DFT results

Re2NiO8(110) slab (C2/m), outermost layer half a plane of O, subsurface half a plane of O and Re, from the bulk band edges | hybrid DFT (HSE06) | E_vac − E_CBM: 4.99 eV
pyrite-type SnO2 (Pa-3), S on O's site | r2SCAN with HSE06 band edges (remark: further charges may be stable) | E(4+/2+) - E_VBM: 1.27 eV | E_CBM - E(4+/2+): 1.30 eV | E(2+/0) - E_VBM: 2.20 eV | E_CBM - E(2+/0): 0.37 eV
Al7Ba2Si(001) slab (P-4m2), outermost layer half a plane of Ba, subsurface Al and 2 Al | DFT (r2SCAN) | workfunction: 2.51 eV
2H-WSe2, Re_W-Cl_Se associate | DFT (r2SCAN) (remark: at or just beyond a band edge in HSE06) | E(0/1−) - E_VBM: 1.25 eV
Ba2As(110) slab (I4/mmm), outermost layer half a plane of Ba, subsurface BaAs | r2SCAN+rVV10 | surface energy γ: 0.37 J/m^2
Ba2Mg12Sn7 (P-3), (11-20) surface, ending in Sn over Mg, from the bulk band edges | hybrid DFT (HSE06) | ionization potential: 2.99 eV
HfTe (P4/nmm) | r2SCAN+rVV10 | E_exfol: 32.0 meV Å⁻² | exfoliation energy E_exf: 110 meV atom⁻¹ | monolayer DOS at E_F: 0.86 per eV per atom | Φ_monolayer: 3.48 eV | layer thickness between outermost atomic planes: 4.42 angstrom
Sr2ScGaO5 (Ima2), Ni on Sc's site | hybrid DFT (HSE06) | E(1+/0) - E_VBM: 0.13 eV | E_CBM - E(1+/0): 4.38 eV | E(0/1−) - E_VBM: 1.50 eV | E_CBM - E(0/1−): 3.00 eV